Calculated properties

r2SCAN+rVV10 run on clean monoclinic HfO2(-111), reaction BCl3 → BCl2* + Cl* (dissociative adsorption), cell area 1.31 nm² finished: highest occupied level of the slab relative to the vacuum level before the reaction = -6.86 eV, E_LUMO of the slab vs. vacuum (before the step) = -2.34 eV, outward dipole moment of the cell at the transition state relative to the unreacted surface = -0.43 e Å
r2SCAN+rVV10 run on a 4-atom Re cluster on monolayer MoS2, lowest heaped or upright form finished: min. d(Re–Re), intracluster = 2.36 Å, closest contact with a surface S atom = 2.22 Å, Q_Bader of the cluster = 1.53 e, net spin magnetization of the cluster by Hirshfeld partitioning = 0.0 Bohr magnetons, adhesion energy of the cluster to the support, without cluster relaxation energy (positive = attractive) = 7.71 eV
r2SCAN molecular dynamics run on amorphous InGaZnO4 (bare surface), one impact of a neutral 35 eV Ar atom, θ = 0° from the surface normal, impact parameter b = 0.86 Å (O, depth 2.0 Å) and 1.02 Å (Zn, depth 2.0 Å), T_slab = 0 K, depth = 0 at the topmost host atom, negative above (remark: one trajectory, not a mean; a learned potential made the glass) finished: instantaneous slab kinetic energy (t = 274.9 fs) = 11.74 eV
RPBE//rev-vdW-DF2 run on SiH3Cl* → SiH3* + Cl*, Co/Si-terminated CoSi(100), 3.2 Me-amd nm⁻² precoverage, 1.56 nm² cell, Me-amd: N,N'-dimethylacetamidinate (remark: the surface itself rearranges; the layer rearranges into a higher form than its reference, and a lower one may exist; it may split as it lands; the layer has a lower arrangement that the search missed; the reactant is unbound in this method, so this means little) finished: energy barrier for the surface reaction from the adsorbed initial state = 1.01 eV
PBE0-D3(BJ)/SMD//B3LYP-D4 run on F⁻ attack on the germanium model cluster GeH2(GeH3)-GeH3 with Ge–Ge bond rupture in aqueous solution, 2 additional explicit water molecules, 1 M etchant, direct pathway without adduct formation (remark: this method missed its lab check) finished: Gibbs energy change ΔG for forming the prereaction complex from the separated reactants at 25 °C = 33.4 kJ mol⁻¹, Gibbs energy of I1 relative to the free reactants, bond broken and a new group on the center, at 25 °C = 128.8 kJ mol⁻¹, G_rel of intermediate 2 after bond scission and attachment of a new group to the center (25 °C, reference: separated reactants) = 129.4 kJ mol⁻¹, free energy of the H-transfer transition state TS3 relative to the isolated reactants at 25 °C = 146.1 kJ mol⁻¹, relative free energy of the product complex (PC) at 25 °C, with the sum of the isolated reactants set to zero = 73.2 kJ mol⁻¹
binary-encounter-Bethe (BEB) theory on Hartree-Fock orbitals with an ωB97M-V threshold run on gaseous TeO2Cl2, name: dichlorodioxotellurium (remark: not checked against measurements) finished: Maxwell-averaged electron ionisation rate coefficient ⟨σv⟩ at Te = 2 eV = 8e-17 m³/s, Maxwell-averaged electron ionisation rate coefficient ⟨σv⟩ at Te = 3 eV = 1e-15 m³/s, Maxwell-averaged electron ionisation rate coefficient ⟨σv⟩ at Te = 5 eV = 9.6e-15 m³/s, Maxwell-averaged electron ionisation rate coefficient ⟨σv⟩ at Te = 10 eV = 6.3e-14 m³/s
DFT (r2SCAN) run on TiN (space group Fm-3m), free-standing [111] nanowire (d = 1.26 nm), wire stoichiometry Ti48N48, 96 atoms in the 1D unit cell (remark: magnetic here, unlike the bulk, perhaps spuriously) finished: average change in bond distances from the unrelaxed bulk cut to the optimized geometry = -1.8 %, max. NW cross-sectional width (nucleus to nucleus) = 11.8 Å
ωB97M-V//r2SCAN+rVV10 run on (010) facet of YF3, reaction Y* + 3 F* + HBr(g) → Y vacancy + YF2Br(g) + HF(g) at a top Y atom (originally bonded to 8 F), 1.66 nm² supercell (remark: r2SCAN+rVV10 missed its lab check on which materials etch) finished: energy change of the overall reaction per etched atom = 6.59 eV
rev-vdW-DF2 run on layer of adsorbed CH on Al-terminated D0₂₃-ZrAl3(110), supercell area of 1.47 nm² (remark: not checked against measurements; the surface itself rearranges) finished: average formation energy per adsorbate at a coverage of 10.2 nm⁻², relative to gas-phase CH4 and H2 = 1.54 eV
HSE06-D3(BJ)//r2SCAN+rVV10 with a ωB97M-V cluster correction run on Si0.5Ge0.5(100), with OH on each dimer's Si and H on its Ge, on alternate sides of the row, etch step (*GeH)(*Si)2Si(OH) + H2O(g) + H2O(g) → (*GeH)(*Si)Si(OH)2 + *SiH + H2O(g) (H2O breaking the Si-Si back bond, with a second H2O as the proton's relay), at the Si that starts bonded to O at 1.66, Si at 2.35, Si at 2.36 and Ge at 2.47 Å, whose 2.36 Å bond breaks, 1.22 nm² cell (remark: r2SCAN+rVV10 missed its lab check on barriers; one random arrangement of the alloy) finished: reaction barrier measured from the adsorbed initial state = 1.94 eV, ΔETS vs. isolated reactants = 0.71 eV, reverse barrier from the adsorbed products = 1.98 eV
DFT (r2SCAN) run on CaF2 (space group Fm-3m), O on F's site, net spin 0 μB at charge +1 and 1 μB at charge 0 (remark: this method missed its lab check) finished: (+/0) donor level above the valence band = 0.96 eV, (+/0) donor level below the conduction band = 7.07 eV
DFT (r2SCAN) run on amorphous oxide of In and Zn in the atomic ratio 1:2, Zn atom (with a share of the trapped electrons; neighbours O at 1.92 and 1.94 Å; nearest metal In at 2.69 Å; 1.75 Å from the defect) at an O vacancy (charge 0; the missing O was bonded to 1 In and 3 Zn; nearest metals Zn at 1.7 Å, In at 2.4 Å, Zn at 2.4 Å, Zn at 2.7 Å and Zn at 3.0 Å) (remark: a learned potential made the glass) finished: s-electron gain inside the atomic sphere vs. the same atom with no defect = 0.08
DFT (r2SCAN) run on amorphous In-Zn oxide (In:Zn = 1:3), In atom (bonded to 5 O; 3.84 Å from the defect) at an O vacancy with one H 2.1 Å away (charge -1; as H on metal; the missing O was bonded to 2 In and 2 Zn; the metals nearest to the vacant site are Zn at 1.7 Å, In at 2.0 Å, Zn at 2.3 Å, In at 2.6 Å and Zn at 2.6 Å) (remark: not checked against measurements; a learned potential made the glass; it may ionize in a larger cell; metals trap two of the electrons, and in HSE06 such forms are almost never as stable as charge +1; without the cell's charged background, about 0.2 eV higher per unit of positive charge; with the core hole its sign may differ) finished: In 1s binding energy shift in the initial-state approximation, relative to the In mean in the pristine film = 0.43 eV, initial-state indium 1s core-electron binding energy minus that of the same atom without the defect = -0.01 eV
r2SCAN+rVV10 run on Ru(0001), with a quarter layer of O in hcp hollows (2×2), band of the skeletal bend at C bonded to three C and Pt (mixed with the skeletal bend at CH bonded to two C and Pt; the higher in wavenumber of 2 such; one mode per cell) at the reacting site after the step Pt(MeCp)Me3 → Pt(MeCp)Me2* + Me*, 1.0 nm² cell (remark: not checked against measurements; the product may have lower forms) finished: IIR per cell (E ⊥ surface) = 0.7 km/mol
LAK ΔSCF on r2SCAN geometries run on amorphous phase of In-Ga-Zn-O with 5:1:3 cation stoichiometry, O atom (of a hydroxyl; neighbours Zn at 2.06 Å (which has 4 O), Zn at 2.09 Å (4 O), In at 2.27 Å (4 O); H at 0.987 Å; 0.99 Å from the defect) at an O vacancy holding two H (charge +2; as one H on metal and a hydroxyl; the missing O was bonded to 2 In, 1 Ga and 1 Zn; nearest metals In at 2.2 Å, Zn at 2.2 Å, In at 2.3 Å, Ga at 2.3 Å and In at 3.4 Å) (remark: a learned potential made the glass; without the cell's charged background, about 0.2 eV higher per unit of positive charge) finished: EB(O 1s) − ⟨EB(O 1s, defect-free film)⟩ = 1.75 eV
r2SCAN with a full core hole run on amorphous phase of In-Ga-Zn-O with 1:4:1 cation stoichiometry, O atom (neighbours Ga at 1.84 Å (which has 4 O), Ga at 1.85 Å (4 O), Ga at 1.87 Å (4 O)), quenched, defect-free, sample ID 3, 1 eV broadening applied, energy calibrant: measured ZnO peak (remark: such values missed their lab check; a learned potential made the glass) finished: onset energy of the oxygen K-edge NEXAFS spectrum at the 0.25 Mb level = 533.63 eV, absorption-weighted mean photon energy ⟨E⟩ at the O K edge from 528 to 548 eV = 539.12 eV, X-ray absorption peak energy Ep (O K edge, 1st of 2 peaks) = 535.6 eV, photon energy of O K-edge absorption peak 2 of 2 = 538.9 eV
r2SCAN+rVV10//rev-vdW-DF2 run on the reaction Al(CH3)3* + Ti(CH3)Cl3* → Al(CH3)3Cl* + Ti(CH3)Cl2* on Al-terminated Al3Ti(110) (remark: the same calculation in rev-vdW-DF2 missed its lab check; the program warned about an electronic state; only an estimate, as no saddle converged; further bonds break past the saddle) finished: activation energy relative to the separately adsorbed reactants = 1.50 eV
DFT (PBEsol) run on α-cristobalite SiO2(101) with 4.9 single silanols per nm², band of the Hf-O stretch of O bonded to Hf and Zn (mixed with the motion of the slab's own bonds; one mode per cell) at the reacting site after the step Hf-O-H* + ZnEt2 → Hf-O-ZnEt* + C2H6 (earlier: HfCl4 binds at O-H and loses Cl as HCl, then H2O replaces the grafted group's Cl with OH, releasing HCl (three times)), 1.6 nm² cell (remark: not checked against measurements; another conformer than in r2SCAN+rVV10; the product may have lower forms; less sure, as it couples to atoms that were held; rough, from few k-points) finished: IR intensity per cell summed over both in-plane directions = 15 km/mol
r2SCAN+rVV10//rev-vdW-DF2 run on the reaction MoF5* + Si* → MoF4* + SiF* on Mo/Si-terminated tetragonal MoSi2(110) (remark: this method puts whole depositions too far uphill) finished: reaction energy with each species adsorbed separately = -0.80 eV
HSE06 on r2SCAN geometries run on amorphous phase of In-Ga-Zn-O with 10:1:1 cation stoichiometry, H atom (neighbours In at 1.87 Å (which has 4 O), In at 1.87 Å (5 O); nearest O at 2.61 and 2.71 Å) at an O vacancy holding two H (charge 0; as two H on metals; the missing O was bonded to 2 In and 1 Ga; nearest metals In at 1.8 Å, In at 2.1 Å, Ga at 2.9 Å, In at 3.2 Å and In at 3.5 Å) (remark: such values missed their lab check, which had only other elements; a learned potential made the glass) finished: ²H C_Q = 0.074 MHz, electric-field-gradient (EFG) asymmetry η = 0.08
hybrid DFT (HSE06) run on HfSiO4 (space group I41/amd), B on Si's site next to La on Hf's site, in its lowest form at each charge (remark: not checked against measurements) finished: relaxation volume ΔV_rel of the 0 charge state = 12.3 Å³, biaxial strain coefficient of the formation energy, (001) plane, tensile strain positive, charge state q = 0 = -179 meV/%, strain derivative of the defect formation energy for uniaxial stress along [100] (tensile strain positive), charge state 0, minimum over defect orientations = -86 meV/%, dE_f/dε for uniaxial stress ∥ [100] (ε > 0 in tension, q = 0, max. over orientations) = -84 meV/%
hybrid DFT (HSE06) run on wurtzite AlN (space group P63mc), Hf-C pair (Hf_Al–C_N), lowest-energy configuration for each charge state (remark: not checked against measurements) finished: (0/-) acceptor level above the valence band = 5.57 eV, pressure coefficient of the (0/-1) transition level relative to the valence band maximum = 15 meV/GPa, rate of change with pressure of EC − ET for the (0/-1) level = 29 meV/GPa
hybrid DFT (HSE06) run on m-ZrO2, Ge-C pair (Ge_Zr–C_O), charge -1, spin 1/2, on the O site with 4 Zr at a mean 2.21 Å, about C1 symmetry, nucleus: C with 1 Ge at 1.91 Å and 3 Zr at 2.32 to 2.50 Å, part of the defect and with the most spin (remark: this charge is never the stable one) finished: ¹³C hyperfine tensor eigenvalue with the smallest absolute value = -14.0 MHz, ¹³C hyperfine tensor eigenvalue with the second-largest absolute value = -16.0 MHz, ¹³C hyperfine tensor eigenvalue with the largest absolute value = 170 MHz, part of the ¹³C hyperfine constant a_iso due to core-electron spin polarization = -72.2 MHz
ωB97M-V/C-PCM//B3LYP-D4 run on the aqueous cleavage of the Sn-O bond of Sn(OH)3-OSn(OH)3 (a cluster model of SnO2) by OH⁻, 6 further explicit waters, etchant at 1 mol/L, hydrolysis (remark: this method missed its lab check; the change with temperature is unreliable; the metal has fewer neighbors than in many solids, so may react far more easily than its film; the metal may hold too few waters; ωB97M-V's barriers on metals are below measured ones; forms with a further bridge, which can be much lower, were left out) finished: log10 of the Eyring rate constant per bond (s⁻¹) at 80 °C and 1 M etchant = 7.4
RPBE on r2SCAN geometries run on IrSi (space group Pnma), vacancy-mediated migration of Ru, Ir-substitutional, in a pair with V_Ir, axes chosen so that c > a > b (remark: not checked against measurements; an upper bound; activation energies built on it missed their lab check) finished: in-plane migration barrier, (100) plane = 2.60 eV, upper bound on the migration barrier for three-dimensional diffusion = 2.79 eV, energy of the highest solute–vacancy exchange transition state above the lowest-energy solute–vacancy pair = 2.44 eV
DFT (LDA) run on perovskite GdScO3, (111) film at +2% biaxial strain, space group P21/c, pseudocubic axes a ≤ b ≤ c, single domain at 0 K and fixed strain (remark: not checked against measurements) finished: large-signal out-of-plane permittivity over ±1 MV/cm = 25.7, out-of-plane induced polarization at 1 MV/cm = 2.19 μC cm⁻², out-of-plane Wst at 1 MV/cm = 1.10 J/cm³
LAK on r2SCAN geometries run on amorphous oxide of In and Ga in the atomic ratio 1:5, O atom (bonded to 3 Ga; 3.36 Å from the defect) at interstitial H (charge -1; as a hydroxyl; nearest metals Ga at 2.4 Å, Ga at 2.5 Å, In at 2.6 Å, Ga at 3.0 Å and Ga at 3.1 Å) (remark: such values missed their lab check; a learned potential made the glass; metals trap two of the electrons, and in HSE06 such forms are almost never as stable as charge +1) finished: C_Q (e²qQ/h) of ¹⁷O = 4.40 MHz
PBEsol on HSE06 geometries run on rutile TiO2 (space group P42/mnm), Ga on Ti's site next to Ga on Ti's site, charge -1, spin 1/2, about C2 symmetry, nucleus: O with 3 Ti at 1.94 to 2.00 Å, 2.74 Å from the atom with the most spin, mean of 4 alike (remark: this charge is never the stable one) finished: ¹⁷O Fermi contact term = -2.21 MHz, anisotropic part b of the ¹⁷O hyperfine interaction (A∥ = a_iso + 2b) = -5.44 MHz, ¹⁷O CQ = 1.15 MHz, spin density integrated over the atom's Voronoi cell = 0.033 electrons
DFT (r2SCAN) run on amorphous phase of In-Ga-Zn-O with 1:3:2 cation stoichiometry, Ga atom (bonded to 4 O; 3.85 Å from the defect) at an O vacancy (charge 0; the missing O was bonded to 2 In and 2 Zn; nearest metals Zn at 1.4 Å, In at 1.8 Å, Zn at 2.3 Å, In at 3.1 Å and Zn at 3.2 Å) (remark: such values missed their lab check; a learned potential made the glass) finished: C_Q(⁷¹Ga) = 10.4 MHz, electric-field-gradient (EFG) asymmetry η = 0.87
hybrid DFT (HSE06) run on zinc-blende GaP (space group F-43m), Ge on P's site, charge 0, spin 1/2, about C1 symmetry, nucleus: P with 4 Ga at 2.35 to 2.37 Å, 3.83 Å from the atom with the most spin (remark: sensitive to the k-mesh; the isotropic part lacks core polarization) finished: ³¹P A-tensor principal component of least magnitude = 4.56 MHz, middle principal phosphorus-31 HFC value by magnitude = 4.63 MHz, strongest principal phosphorus-31 hyperfine coupling = 40.4 MHz
rev-vdW-DF2 with HSE06 band edges run on BiSbTe3 (space group P2/m), Re on the Sb site (Re_Sb), chemically ordered alloy, elemental reservoirs (Δμi = 0 for all species) (remark: an unsure finite-size correction; not checked against measurements) finished: midgap formation energy = 2.27 eV, most stable charge state with the Fermi level at midgap = 1 e
r2SCAN+rVV10//rev-vdW-DF2 run on the reaction NiCp(NO)* → Ni(cyclo[CCHCHCHCH])(NO)* + H* on Ni-terminated δ-Ni2Si(100) (axes b < a < c) precovered with 13.4 Si per nm², 1.05 nm² cell (remark: the same calculation in rev-vdW-DF2 missed its lab check on clean surfaces' barriers; an adsorbed state may be short-lived; the surface itself rearranges) finished: energy barrier for the surface reaction from the adsorbed initial state = 1.89 eV